Computed values

At the PBE+D3(BJ) level, HfZr3S2Se6 (space group Pm) (+3% uniaxial strain along [010]) shows an energy relative to the unstrained cell of 7.087 meV/atom and a uniaxial stress, positive in tension of 3.151 GPa.

According to PBE, Hf2Zr2NbN5 (space group R3m) has a volume of 12 Å³/atom.

At the PET-MAD-S 1.6 (machine-learned potential) level, B2PN (space group P-4m2) (at 2 GPa) shows a volume of 9 Å³/atom.

Experimentally, InSe (hexagonal, P63/mmc) at ambient pressure has a density of 5.55 g/cm³. Experimentally, InSe (β, P63/mmc) at ambient pressure has a = 4, c = 16.62 Å (exfoliated flakes, X-ray diffraction). At the PBE+D3(BJ) level, β-indium monoselenide (space group P63/mmc) (at 2 GPa) shows a lattice constant a of 3.955 Å, a lattice constant c of 16.27 Å, a density of 5.839 g/cm³, a mean distance to the nearest neighbour of 2.631 Å, a shortest distance from Se to its first shell of neighbours of 2.631 Å and a longest distance from Se to its first shell of neighbours of 2.631 Å.